Compound & Space group & System & Theory & Result \\
\hline
AgSbTe & Pnma, orthorhombic & (100) surface plane & r²SCAN & work function φ 4.5 eV \\
Y2NiMnO6 & P21/c & - & r²SCAN & mean atomic volume 11 Å³ per atom \\
Nb2BC & Cmcm, orthorhombic & - & r2SCAN+rVV10 & bulk modulus K 277 GPa \\
BeB2C2 & Pmmn, orthorhombic & (010) surface plane & r2SCAN+rVV10 & E_vac − E_CBM (semilocal DFT) 3.33 eV; IE (semilocal DFT) 3.71 eV \\